Calculated properties

| compound | space group | method | remark | ΔE_mix vs. P2 HfZrTi2O8 and P2 HfZrGe2O8 [meV atom⁻¹] |
|---|---|---|---|---|
| TiZrHfGeO8 | P2 | HSE | doubtful: it includes the strain energy of another functional's geometry | -2.300 |